Simulation summary

crystal  space group  system  theory  remark  result
gaseous RhCp(C2H4)2  -  name: (cyclopentadienyl)bis(ethylene)rhodium  binary-encounter-Bethe (BEB) theory on Hartree-Fock orbitals with an ωB97M-V threshold  not checked against measurements; Hartree-Fock's electronic state may differ from DFT's  electron-impact ionization rate constant (Maxwellian EEDF, Te = 2 eV) 1.2e-15 m³/s; electron-impact ionization rate constant (Maxwellian EEDF, Te = 3 eV) 7.3e-15 m³/s; electron-impact ionization rate constant (Maxwellian EEDF, Te = 5 eV) 4e-14 m³/s; electron-impact ionization rate constant (Maxwellian EEDF, Te = 10 eV) 1.9e-13 m³/s
interstitial H in amorphous In-Ga-Zn oxide (In:Ga:Zn = 1:1:2)  -  mean over sites  hybrid DFT (HSE06)  a learned potential made the glass; not checked against measurements; the RPA puts such levels lower in energy; some of its traps are shallow in r2SCAN, and may ionise in a larger cell  (1+/1-) level's depth below the conduction band minimum -0.64 eV; thermodynamic transition level ε(+1/-1) measured downwards from the CBM, after any downhill hop in each charge state -0.67 eV
CH3OH(ads) → CH2OH(ads) + H(ads) on Ir(111) at a F precoverage of 3.9 nm⁻²  -  simulation cell of 1.03 nm² in the surface plane  r²SCAN+rVV10//rev-vdW-DF2  the same calculation in rev-vdW-DF2 missed its lab check on clean surfaces' barriers; any barrier to entering the layer is left out  apparent activation energy relative to the gas-phase reactant -1.07 eV
wurtzite AlN with Lu on 33.3% of the cation sites  -  stress-free, one quasi-random Al32Lu16N48 cell, lowest unconstrained path found for polarization reversal in 48 formula units  r²SCAN+rVV10  -  volume per cation site at the transition state 24.59 Å3; lattice parameter ratio c/a of the transition-state structure 1.540; calculated E_gap (at the transition state) 3.25 eV
amorphous Na2Si2O5 network  -  reaction Na-O + H2O → Na-OH + H-O of one molecule with one Na-O bond, for cleavage of one typical Na–O bond of length 2.23 Å, Na center bound to 5 O, departing O bound to 1 Si and 3 Na, angles at O of 97°, 97° and 134° to the bond  PBE0-D3(BJ) on r²SCAN+rVV10 geometries  barely checked against measurements; a learned potential made the glass; other bonds change too; probably about 0.2 eV too low, to judge by coupled cluster on molecules; the search is unsure in glasses with a metal; includes the molecule's move from another atom, where it may react more easily; the attacked bond doesn't fully break  transition-state energy above the molecule's lowest state beside the bond 1.71 eV
half-monolayer (2×1) phase of O in triply coordinated sites on Mo(110)  -  Si atom (bonded to 2 H and 2 I) of intact adsorbed SiH2I2, coverage 0.89 × 10¹⁴ cm⁻²  PBEsol ΔSCF on r²SCAN+rVV10 geometries  its lab check passed, but had no case like this; at best metastable, as a reacted form is lower  binding energy of the Si 2p3/2 photoemission line (zero at the Fermi level, calibrated using one measured line) 101.31 eV
loss of one I atom from adsorbed Ti(NH3)I to the N/Ti-terminated TiN(100) surface, leaving Ti(NH3)* and I*  -  -  r²SCAN+rVV10//rev-vdW-DF2  this method puts whole depositions too far uphill  reaction energy for separately adsorbed reactants and products 1.23 eV
amorphous InGaZnO_x (In/Ga/Zn molar ratio 1/1/4)  -  Zn atom (bonded to 4 O; 3.80 Å from the defect) at an O vacancy holding one H (charge -1; as H on metal; the missing O was bonded to 1 Ga and 2 Zn; nearest metals Ga at 1.9 Å, Zn at 2.0 Å, Zn at 2.5 Å, Zn at 3.5 Å and Zn at 3.6 Å)  LAK on r²SCAN geometries  such values missed their lab check; a learned potential made the glass; metals trap two of the electrons, and in HSE06 such forms are almost never as stable as charge +1; includes a lasting rearrangement of the glass  zinc-67 quadrupolar coupling C_Q -22.6 MHz
amorphous InGaZnO_x (In/Ga/Zn molar ratio 2/2/1)  -  O atom (bonded to 3 Ga at 1.86 to 1.89 Å), quenched, defect-free, sample ID 4  DFT (r2SCAN)  such values missed their lab check; a learned potential made the glass  NQCC C_Q for ¹⁷O 4.11 MHz; EFG tensor asymmetry 0.50
wurtzite GaN  P63mc  interstitial Mg, in the growth that favours it most, with chemical potentials relative to the elements of -0.67 eV for Mg  r²SCAN with HSE06 band edges  a lower state may be missing; not checked against measurements  charge-state +2 formation energy (EF at the VB maximum) -0.28 eV; defect formation energy E^f for a mid-gap Fermi level 2.93 eV
interstitial hydrogen in amorphous indium gallium zinc oxide (In:Ga:Zn = 3:1:2)  -  averaged over O sites coordinated by 1 In, 1 Ga and 2 Zn  DFT (r2SCAN)  a learned potential made the glass; not checked against measurements  relative site energy versus the average O site (q = +1) 0.17 eV
beta-Ga2O3  C2/m  interstitial Li, charge +1  DFT (r2SCAN)  such values missed their lab check, which had only other elements  initial-state Ga 2p core-level binding energy shift relative to the pristine crystal for an atom 2.3 Å from the defect center 0.69 eV; initial-state Ga 2p core-level binding energy shift relative to the pristine crystal for an atom 2.4 Å from the defect center 0.62 eV; Ga 2p ΔBE (initial state, defective minus perfect crystal, 2-atom average at 2.6 Å from the defect center) 0.49 eV; Ga 2p ΔBE (initial state, defective minus perfect crystal, 2-atom average at 3.1 Å from the defect center) 0.37 eV